Calculated properties

reaction Rh(hfac)(CO)2* + O* → Rh(CO)2* + CF3C(O)2CHC(CF3)O* on Rh(111), hfac: hexafluoroacetylacetonate; r2SCAN+rVV10//rev-vdW-DF2 (remark: this method puts whole depositions too far uphill; the slab's lower magnetic state isn't used); reaction energy with each species adsorbed separately 0.96 eV
the reaction AlI2* → AlI* + I* on Al-terminated θ-CuAl2(001); RPBE//rev-vdW-DF2 (remark: this method puts whole depositions too far uphill); reaction energy with each species adsorbed separately 0.18 eV
clean Cu(111), reaction Hf(OtBu)4 → C16H35HfO4* + H* (by C-H scission; Hf(OtBu)4 = tetrakis(tert-butoxo)hafnium) at a full inhibitor layer of butanethiol (bound by BuSH → C4H9S* + ½ H2; 6.1 per nm²), less one molecule per cell,, 1.48 nm² of surface per supercell; optB88-vdW//r2SCAN+rVV10 (remark: not checked against measurements; a surface atom is drawn up, over an unknown barrier); adsorbed-product state energy with respect to the isolated reactants 0.59 eV
clean W(110), reaction [O]* + Mo(CO)6 → [O]Mo(CO)5* + CO at a full inhibitor layer of CF3COOH (bound by CF3COOH → C2OF3* + O* + ½ H2; 3.4 per nm²), less one molecule per cell,, 1.48 nm² of surface per supercell; rev-vdW-DF2//r2SCAN+rVV10 (remark: not checked against measurements); overall energy change of reaction from isolated reactants to isolated products 0.02 eV
elementary step O2* → 2 O* on CoAl(110) with mixed Al/Co termination; rev-vdW-DF2 (remark: not checked against measurements); reaction energy with each species adsorbed separately -4.15 eV
the reaction CH* → C* + H* on Si-terminated C54-TiSi2(111); optB88-vdW//rev-vdW-DF2 (remark: not checked against measurements; the surface itself rearranges); reaction energy with each species adsorbed separately 0.12 eV
native oxide of molybdenum, modeled as amorphous MoO3 with 4.1 OH per nm², reaction [C4H9O3P]H* + MoO2Cl2 → [C4H9O3P]MoO2Cl* + HCl at a full inhibitor layer of butylphosphonic acid (bound by BuPO3H2 + OH* → PC4H10O3* + H2O; 3.4 per nm²), less one molecule per cell,, 1.46 nm² of surface per supercell; rev-vdW-DF2//r2SCAN+rVV10 (remark: not checked against measurements; a structure isn't fully relaxed; one patch of a glass that a learned potential made; the reference layer relaxed to a lower form); overall energy change of reaction from isolated reactants to isolated products -0.04 eV
clean monoclinic HfO2(-111) surface, ligand transfer O* + PCl3 → O-PCl2* + Cl*, which hands Cl to a top Hf atom (originally bonded to 6 O), periodic surface cell, 1.31 nm² in area; r2SCAN+rVV10 (remark: not checked against measurements; the ligand ends on another atom); reaction energy from the separated reactants to the product -2.91 eV; product energy relative to the isolated reactants, at the most favourable site found -3.03 eV